First-principles data

tetragonal STO, titanium-site platinum, charge -1, spin 1/2, about C1 symmetry, nucleus: Ti with 6 O at 1.81 to 2.06 Å, 3.94 Å from the atom with the most spin | PBEsol on HSE06 geometries (remark: hardly checked against measurements for such a metal; some of the distortion may be the host's own) | isotropic ⁴⁷Ti hyperfine coupling a: -6.69 MHz | axial ⁴⁷Ti hyperfine coupling b (A∥ = a + 2b): -2.11 MHz
rutile titania [P42/mnm], pair made of titanium-site magnesium and an oxygen monovacancy, charge -1, spin 1/2, about C1 symmetry, nucleus: Ti with 6 O at 1.91 to 2.03 Å, 3.53 Å from the atom with the most spin, mean of 2 alike | PBEsol on HSE06 geometries (remark: hardly checked against measurements for such a metal; much of the isotropic part may be the PAW potential's error; the orbital term is left out, and may be large) | isotropic ⁴⁷Ti hyperfine coupling a: -0.12 MHz